{"compound": "tetragonal Zr4CrZn3", "space_group": "No. 123", "method": "LDA", "remark": "doubtful: it includes the strain energy of another functional's geometry", "formation energy [eV per atom]": -0.2}
{"compound": "rhombohedral InSnBr3 (11-20)", "space_group": "No. 161", "system": "8.0 Å thick", "method": "r2SCAN", "remark": "doubtful: it includes the strain energy of another functional's geometry", "surface energy [J/m²]": 0.1}
{"compound": "orthorhombic ordered W0.5Mo0.5C", "space_group": "No. 44", "method": "PET-MAD-S 1.6 (machine-learned potential)", "volume [Å³ per atom]": 10}
{"compound": "Hf2TaNbGe2", "space_group": "Immm", "system": "(100) surface, 3.8 Å film", "method": "HSE03", "density of states within about 0.2 eV of the Fermi level [states/eV per atom]": 1.215}
{"compound": "monoclinic Rh2In5", "space_group": "No. 12", "method": "HSE06", "density of states within about 0.2 eV of the Fermi level [states/eV per atom]": 0.235}
{"compound": "orthorhombic CaF2 (calcium difluoride)", "space_group": "No. 62", "system": "Zn_Ca defect, substituted fraction x = 1/8", "method": "HSE06", "calculated widest gap near the Fermi level [eV]": 8.502, "calculated gap between filled and empty levels [eV]": 8.502, "lab value": "undoped CaF2 (Fm-3m): band gap 12.6 eV"}
{"compound": "tetragonal Sr2MnCu3As4", "space_group": "No. 115", "method": "PBEsol+DMFT", "remark": "not the ground state", "largest lasting moment of a d shell in the paramagnet [μB]": 3.781, "largest instantaneous moment of a d shell [μB]": 3.872}
{"compound": "monoclinic TaNi5 (100)", "space_group": "No. 12", "system": "15.2 Å thick", "method": "PBEsol", "work function [eV]": 4.8}